Computed values

ordered Hf$_{0.5}$Zr$_{0.5}$O$_2$ in Pc, $\mathrm{N_{i}}$, spin-polarized, total moment 1 μB at charge state -2 and 0 μB at charge state -3; HSE (remark: one charge is never the lowest (negative U); the same atoms are lower as another defect; such energies were too low in their lab check); vertical photoluminescence energy for electron capture at charge -2: 1.19 eV; vertical electron photoionization energy of the defect in charge state -3: 4.33 eV
zinc-blende GaAs in F-43m, vacancy of As next to interstitial H, net spin 1 μB at charge +1 and 0 μB at charge 0; r²SCAN (remark: one charge is never the lowest (negative U); such energies were too low in their lab check); vertical photoluminescence energy for electron capture at charge +1: 0.14 eV; E$_{abs}$ for hole photoemission to the valence band from q = +1 (vertical): 0.81 eV
β-silicon nitride, ($\mathrm{Mg_{Si}}$–$\mathrm{Hf_{Si}}$) defect complex, spin state with total moment 1 μB for defect charge +1 and 0 μB for defect charge 0, metastable form of the defect at charge 0; HSE (remark: such energies were too low in their lab check); vertical photoluminescence energy for electron capture at charge +1: 4.70 eV; E$_{abs}$ for hole photoemission to the valence band from q = +1 (vertical): 1.06 eV
disilicon dinitride oxide in Cmc2$_1$, $\mathrm{P_{Si}}$, spin state with total moment 1 μB for defect charge -2 and 0 μB for defect charge -3, metastable form of the defect at charge -2; DD-r2SCAN (remark: it has rearranged away from the named sites; one charge is never the lowest (negative U); such values missed their lab check); vertical photoluminescence energy for electron capture at charge -2: 0.31 eV; vertical electron photoionization energy of the defect in charge state -3: 2.39 eV; photon energy of vertical emission on hole capture at charge -3, if radiative: 5.65 eV; E$_{abs}$ for hole photoemission to the valence band from q = -2 (vertical): 7.74 eV